Calculated properties

Q: What does r²SCAN give for interstitial N at the Σ5 (310)[001] STGB in CaF2-type NiSi2 (areal solute density 1/0.92 nm⁻²) (remark: not checked against measurements; may depend strongly on the coverage; the fracture surfaces are metastable; the cut leaves faces that lie above the crystal's plain ones)?
A: The Rice-Wang strengthening energy per solute atom (positive = strengthening, negative = embrittling), solute in its most stable site on either fracture surface is -0.80 eV, the work of separation with solute minus that without, per area (solute at the most stable site of either fracture surface) is -0.14 J/m2 and the surface binding energy of the solute with respect to an interstitial site in bulk NiSi2, most stable site on either fracture surface, negative for binding is -2.77 eV.

Q: What does RPBE give for Zr solute at the Ru(0001)∥bcc-Ta(110) CSL interface (areal solute density 1/0.76 nm⁻², commensurate 6:5 surface cells, θ = 19.5°, ε(Ta) = 0.2%, -1.8%) (remark: the same calculation in r2SCAN missed its lab check; an idealized interface, with no sites tried inside the Ta; the conductor would break within itself first)?
A: The change in Griffith work of interfacial separation per solute atom (Rice-Wang, negative if embrittling), solute on the tantalum fracture surface is 1.03 eV.

Task: estimate the PBEsol result for Nb at the Rh(111)/TaN(0001) coincidence interface with Ta-terminated WC-type TaN (one solute per 1.00 nm² of interface, lattice-matched at 16:13 surface cells with a 13.9° twist, mismatch strain of 1.5% and 1.5% taken up by TaN) (remark: the same calculation in r2SCAN missed its lab check; an idealized interface, with no sites tried inside the TaN; the conductor would break within itself first).
Answer: Rice-Wang strengthening energy per solute atom (positive = strengthening, negative = embrittling), solute remaining on the TaN surface 2.80 eV

Task: estimate the RPBE result for Sb at the Σ17 (530)[001] symmetric tilt grain boundary in bcc Mo (one solute atom per 0.87 nm²) (remark: only its sign in r2SCAN was checked against measurements).
Answer: solute-induced change in the work of separation per solute atom in the Rice-Wang model, solute staying where cleavage leaves it (negative = embrittling) -1.49 eV

Q: What does PBEsol give for B solute in the Σ19 (331)/[1-10] symmetrical tilt grain boundary of fcc Cu (areal solute density 1/1.11 nm⁻²) (remark: only its sign in r2SCAN was checked against measurements)?
A: The Rice-Wang strengthening energy per solute atom (positive = strengthening, negative = embrittling), solute in its most stable site on either fracture surface is 0.97 eV.

Task: estimate the RPBE result for an Mo-site Cu substitution at the coincidence interface joining tetragonal MoSi2(110) to Ti(0001) (areal solute density 1/0.71 nm⁻², commensurate 4:9 surface cells, θ = 0.1°, ε(Ti) = 2.8%, 2.5%) (remark: the same calculation in r2SCAN missed its lab check; an idealized interface, with no sites tried inside the Ti; the conductor would break within itself first).
Answer: Rice-Wang strengthening energy per solute atom (positive = strengthening, negative = embrittling), solute remaining on the MoSi2 surface -0.42 eV

Task: estimate the PBEsol result for Ti on the Mo site at the tetragonal MoSi2(110)‖bcc Ta(110) coincidence interface (areal solute density 1/1.06 nm⁻², commensurate 3:7 surface cells, θ = 24.7°, ε(Ta) = 1.4%, -3.1%) (remark: the same calculation in r2SCAN missed its lab check; an idealized interface, with no sites tried inside the Ta; the conductor would break within itself first).
Answer: change in Griffith work of interfacial separation per solute atom (Rice-Wang, negative if embrittling), solute on the tantalum fracture surface 2.20 eV

Q: What does RPBE give for titanium substituted for silicon at the (111) twin boundary in MnP-structured NiSi (areal solute density 1/1.14 nm⁻²) (remark: not checked against measurements; the cut leaves faces that lie above the crystal's plain ones)?
A: The Rice-Wang strengthening energy per solute atom (positive = strengthening, negative = embrittling), solute in its most stable site on either fracture surface is -0.31 eV.

Task: estimate the RPBE result for zirconium at the coincidence interface of iridium (111) with silicon-terminated 3C-SiC(111) (one solute per 0.77 nm² of interface, lattice-matched at 4:3 surface cells with a 30° twist, mismatch strain of 1.9% and 1.9% taken up by SiC) (remark: the same calculation in r2SCAN missed its lab check; an idealized interface, with no sites tried inside the SiC; the conductor would break within itself first; includes a transfer of charge that parted faces wouldn't have).
Answer: Rice-Wang strengthening energy per solute atom (positive = strengthening, negative = embrittling), solute remaining on the SiC surface 2.62 eV

Q: What does rev-vdW-DF2 give for Ti solute at the Ir(111)∥BLG coincidence-lattice interface (one solute in every 0.83 nm², 13:16 surface cells coincident, 13.9° twist, graphene lattice strained by -0.5% and -0.5%) (remark: the same calculation in r2SCAN missed its lab check; an idealized interface, with no sites tried inside the graphene)?
A: The change in Griffith work of interfacial separation per solute atom (Rice-Wang, negative if embrittling), solute on the iridium fracture surface is 0.00 eV.

Task: estimate the r²SCAN result for As solute at the Cu(111)∥bcc-Ta(110) CSL interface (areal solute density 1/0.78 nm⁻², commensurate 14:10 surface cells, θ = 10.2°, ε(Ta) = 3.1%, -2.7%) (remark: this method missed its lab check; an idealized interface, with no sites tried inside the Ta; the conductor would break within itself first).
Answer: change in Griffith work of interfacial separation per solute atom (Rice-Wang, negative if embrittling), solute on the tantalum fracture surface -1.91 eV and ΔW_sep per unit area, solute staying with the Ta slab on separation -0.39 J/m2

Task: estimate the PBEsol result for Ta at the Σ5 (210)[001] symmetric tilt grain boundary in bcc W (one solute atom per 0.90 nm²) (remark: only its sign in r2SCAN was checked against measurements).
Answer: Rice-Wang strengthening energy per solute atom (positive = strengthening, negative = embrittling), solute in its most stable site on either fracture surface -0.03 eV

Task: estimate the PBEsol result for Ag segregant at the N-terminated Ru(0001)/TiN(111) coincidence interface (one solute per 1.01 nm² of interface, lattice-matched at 16:13 surface cells with a 13.9° twist, mismatch strain of 0.3% and 0.3% taken up by TiN) (remark: the same calculation in r2SCAN missed its lab check; an idealized interface, with no sites tried inside the TiN).
Answer: change in Griffith work of interfacial separation per solute atom (Rice-Wang, negative if embrittling), solute on the ruthenium fracture surface -1.05 eV

Task: estimate the r²SCAN result for Y at the symmetric [1-210] tilt grain boundary with (10-12) boundary plane in hcp Ru (areal solute density 1/0.69 nm⁻²) (remark: only its sign was checked against measurements).
Answer: solute-induced change in the work of separation per solute atom in the Rice-Wang model, solute staying where cleavage leaves it (negative = embrittling) -1.00 eV and ΔW_sep (solute at its as-cleaved surface site) -0.23 J/m2

Task: estimate the r²SCAN result for an B interstitial at the Σ3(112)[1-10] symmetric tilt boundary in CaF2-type CoSi2 (areal solute density 1/1.04 nm⁻²) (remark: not checked against measurements; it's nearly two separate defects in one place; the fracture surfaces are metastable; the host has moments that may be an artifact).
Answer: Rice-Wang strengthening energy per solute atom (positive = strengthening, negative = embrittling), solute in its most stable site on either fracture surface -1.10 eV, work of separation with solute minus that without, per area (solute at the most stable site of either fracture surface) -0.17 J/m2 and free-surface segregation energy from its most stable form, which pushes one Co off its site into an interstice, in bulk CoSi2 (negative if bound) (solute at its most stable site on either fracture surface) -1.31 eV

Task: estimate the RPBE result for Zr at the Σ11 (113)[1-10] symmetric tilt grain boundary of fcc Rh (areal solute density 1/0.84 nm⁻²) (remark: only its sign in r2SCAN was checked against measurements).
Answer: Rice-Wang strengthening energy per solute atom (positive = strengthening, negative = embrittling), solute in its most stable site on either fracture surface -0.14 eV

Task: estimate the RPBE result for Ni_Ir at the Σ5 (310)[001] STGB of CsCl-type IrAl (areal solute density 1/0.85 nm⁻²) (remark: not checked against measurements).
Answer: solute-induced change in the work of separation per solute atom in the Rice-Wang model, solute staying where cleavage leaves it (negative = embrittling) -0.02 eV

Q: What does r²SCAN give for Cu on the Mo site at the coincidence interface between tetragonal MoSi2(110) and Ta-terminated TaN(0001) in the WC structure (one solute per 0.71 nm² of interface, lattice-matched at 4:9 surface cells with a 0.1° twist, mismatch strain of 2.8% and 2.5% taken up by TaN) (remark: this method missed its lab check; an idealized interface, with no sites tried inside the TaN; the host has moments that may be an artifact; the conductor would break within itself first)?
A: The Rice-Wang strengthening energy per solute atom (positive = strengthening, negative = embrittling), solute remaining on the TaN surface is 0.44 eV and the areal change in work of separation caused by the solute (negative if embrittling), solute on the TaN fracture surface is 0.10 J/m2.

Q: What does r²SCAN give for CuAl2 (θ phase) (211) twin boundary with Ta on Al sites (areal solute density 1/0.74 nm⁻²) (remark: not checked against measurements)?
A: The Rice-Wang strengthening energy per solute atom (positive = strengthening, negative = embrittling), solute in its most stable site on either fracture surface is 0.62 eV, the work of separation with solute minus that without, per area (solute at the most stable site of either fracture surface) is 0.13 J/m2 and the surface segregation energy from a substitutional site in bulk CuAl2, solute at its most stable site on either fracture surface (negative if bound) is -0.03 eV.

Task: estimate the r²SCAN result for Pd at the Cu/rock-salt TaN coincidence interface (Cu(111) ∥ TaN(111), Ta-terminated) (one solute per 0.72 nm² of interface, lattice-matched at 13:9 surface cells with a 13.9° twist, mismatch strain of -2.3% and -2.3% taken up by TaN) (remark: this method missed its lab check; an idealized interface, with no sites tried inside the TaN; the partner has distorted; the conductor would break within itself first).
Answer: Rice-Wang strengthening energy per solute atom (positive = strengthening, negative = embrittling), solute remaining on the TaN surface -0.64 eV and areal change in work of separation caused by the solute (negative if embrittling), solute on the TaN fracture surface -0.14 J/m2

Q: What does PBEsol give for Si at the Cu(111)/Ti(0001) coincidence interface (areal solute density 1/0.66 nm⁻², commensurate 4:3 surface cells, θ = 30°, ε(Ti) = -0.6%, -0.6%) (remark: the same calculation in r2SCAN missed its lab check; an idealized interface, with no sites tried inside the Ti; the conductor would break within itself first)?
A: The change in Griffith work of interfacial separation per solute atom (Rice-Wang, negative if embrittling), solute on the copper fracture surface is -0.03 eV.

Q: What does RPBE give for Ru substituting for W at the coincidence interface of tetragonal WSi2(110) with Si-terminated 3C-SiC(111) (one solute per 0.71 nm² of interface, lattice-matched at 4:9 surface cells with a 0.2° twist, mismatch strain of -1.7% and -2.5% taken up by SiC) (remark: the same calculation in r2SCAN missed its lab check; an idealized interface, with no sites tried inside the SiC; includes a transfer of charge that parted faces wouldn't have)?
A: The Rice-Wang strengthening energy per solute atom (positive = strengthening, negative = embrittling), solute remaining on the SiC surface is 2.38 eV.

Q: What does RPBE give for nitrogen at the coincidence-lattice interface of copper (111) with the oxygen-terminated (0001) face of α-quartz SiO2 (one solute per 0.66 nm² of interface, lattice-matched at 4:1 surface cells with a 0° twist, mismatch strain of 2.8% and 2.8% taken up by SiO2) (remark: the same calculation in r2SCAN missed its lab check; an idealized interface, with no sites tried inside the SiO2; the fracture surfaces are metastable; the conductor would break within itself first; the bare oxygen-rich face may have a lower form)?
A: The change in Griffith work of interfacial separation per solute atom (Rice-Wang, negative if embrittling), solute on the copper fracture surface is -0.89 eV.

Task: estimate the PBEsol result for B occupying an interfacial Si site in the coincidence-matched Si-terminated NiSi2(111)/Ta-terminated WC-type TaN(0001) heterostructure (one solute per 0.88 nm² of interface, lattice-matched at 7:12 surface cells with a 10.9° twist, mismatch strain of -1% and -1% taken up by TaN) (remark: the same calculation in r2SCAN missed its lab check; an idealized interface, with no sites tried inside the TaN; the conductor would break within itself first).
Answer: Rice-Wang strengthening energy per solute atom (positive = strengthening, negative = embrittling), solute remaining on the TaN surface 0.69 eV